DFT results

With DD-r2SCAN, we obtain for Mg incorporated on the Al sublattice (Mg(Al)) in alpha-aluminum(III) oxide (R-3c, No. 167) (total spin moment of 2 μB in the +1 charge state and 1 μB in the 0 charge state) a (0/+) defect level above the top of the valence band of 1.30 eV and a donor ionization energy (0/+) of 8.85 eV.
Calculations on K on Al's site in wurtzite AlN (P63mc) (net spin 0 μB at charge 0 and 1 μB at charge -1) with HSE06 (remark: the spin is unsure; may be a broken-symmetry spin state) yield an acceptor ionization energy (−/0) of 1.65 eV and a (−/0) defect level below the bottom of the conduction band of 3.95 eV.
With HSE06, we obtain for Pd incorporated on the Hf sublattice (Pd(Hf)) in ordered Hf0.5Zr0.5O2 (Cmmm, No. 65) (remark: less sure for a partly filled d or f shell; a charge may not be stable; the host's gap may be too narrow) an acceptor ionization energy (−/0) of 2.25 eV, a (−/0) defect level below the bottom of the conduction band of 3.11 eV, a (2−/−) defect level above the top of the valence band of 2.48 eV and a (2−/−) defect level below the bottom of the conduction band of 2.88 eV.
With r2SCAN with HSE06 band edges, we obtain for Rh on Zr's site in monoclinic ZrO2 (P21/c) (remark: less sure for a partly filled d or f shell; a charge may not be stable; an unsure finite-size correction; the host's gap may be too narrow) a (5−/3−) defect level above the top of the valence band of 5.06 eV and a (5−/3−) defect level below the bottom of the conduction band of 0.15 eV.
With r2SCAN with HSE06 band edges, we obtain for Er incorporated on the Y sublattice (Er(Y)) in trigonal yttrium oxide fluoride (remark: the carriers may be the host's own; a charge may not be stable; the host's gap may be too narrow; the carriers probably lie mostly on the host's atoms; 4f levels left out) an acceptor ionization energy (−/0) of 6.26 eV and a (−/0) defect level below the bottom of the conduction band of 0.38 eV.
Calculations on La on Ca's site next to La on Ca's site in CaF2 (Fm-3m) (in its lowest form at each charge) with r²SCAN (remark: the pair may not be bound; not checked against measurements) yield a (+/2+) defect level above the top of the valence band of 6.37 eV, a rate of change with pressure of E_T − E_V for the (+2/+1) level of -12 meV/GPa and a pressure coefficient of E_C − ε(+2/+1) of 79 meV/GPa.
With DD-r2SCAN, we obtain for Sn on Ga's site next to interstitial H in wurtzite GaN (P63mc) (net spin 1 μB at charge +1 and 0 μB at charge 0, in a metastable form at charge +1) (remark: one charge is never the lowest (negative U)) a (0/+) defect level above the top of the valence band of 1.36 eV and a donor ionization energy (0/+) of 2.34 eV.
With HSE06, we obtain for the Ti–H complex (Ti(Hf)–H(i)) in m-hafnium(IV) oxide (spin-polarized, total moment 0 μB at charge state -1 and 1 μB at charge state -2, not the lowest-energy structure but a metastable one at charge state -2) (remark: one charge is never the lowest (negative U); the pair isn't bound at some charges) a (2−/−) defect level above the top of the valence band of 4.38 eV and a (2−/−) defect level below the bottom of the conduction band of 1.34 eV.